MoSrPO2 (P4/mmm, tetragonal), pressurized to 4 GPa by MS2 => electronic density of states near the Fermi level (within about 0.2 eV) 0.304 states/eV per atom
ZnY3N (P4/mmm, tetragonal) by SCAN+rVV10 => electronic density of states near the Fermi level (within about 0.2 eV) 0.902 states/eV per atom
AgMnSc2 (P4/mmm, tetragonal) by TM => electronic density of states near the Fermi level (within about 0.2 eV) 0.923 states/eV per atom, average vF 3.003 10⁵ m/s, spin polarization ratio near the Fermi energy -47.65 %, largest local magnetic moment (spin contribution) 1.471 Bohr magnetons
Pt3ReY2Si4 (P-4m2, tetragonal), (001)-plane biaxial strain: +4.5%, cell clamped out of plane by HISS => electronic density of states near the Fermi level (within about 0.2 eV) 0.282 states/eV per atom, total energy per atom referenced to zero strain 79.76 meV per atom, mean in-plane stress (negative in compression) 15.19 GPa
Cu (I4/mmm, tetragonal) by GGA-PBEsol => electronic density of states near the Fermi level (within about 0.2 eV) 0.309 states/eV per atom, average vF 10.83 10⁵ m/s
BiCu3 (Pmmn, orthorhombic) by r²SCAN => electronic density of states near the Fermi level (within about 0.2 eV) 0.357 states/eV per atom
V3Cr2 (I4/mmm) by HSE => electronic density of states near the Fermi level (within about 0.2 eV) 0.802 states/eV per atom
V4TiC5 (R-3m), -2% biaxial strain in the (0001) plane by r²SCAN => electronic density of states near the Fermi level (within about 0.2 eV) 0.407 states/eV per atom, total energy per atom referenced to zero strain 15.78 meV per atom, mean in-plane stress (negative in compression) -14.30 GPa
MoPt3Co2 (P-6m2) by HLE17 => electronic density of states near the Fermi level (within about 0.2 eV) 1.058 states/eV per atom, spin polarization ratio near the Fermi energy -39.38 %, largest local magnetic moment (spin contribution) 1.937 Bohr magnetons
Zr5S4 (I4/m), at 20 GPa by vdW-DF3-opt2 => electronic density of states near the Fermi level (within about 0.2 eV) 0.469 states/eV per atom
Sc4O3 (I4/mmm, tetragonal), keeping the Y4O3 lattice by r²SCAN => electronic density of states near the Fermi level (within about 0.2 eV) 0.793 states/eV per atom
GaY4Mg3 (P4/mmm, tetragonal) by LDA => electronic density of states near the Fermi level (within about 0.2 eV) 1.030 states/eV per atom